Calculations on a 2D sheet of Zr$_{2}$TiPdTe$_{8}$ with HSEsol yield an E$_{vac}$ − E$_{CBM}$ of 4.7 eV.
With HSEsol, we obtain for the (010) surface of CsRb2LaF6 in C2/m (7.0 Å film) an E$_{vac}$ − E$_{CBM}$ of 1.0 eV.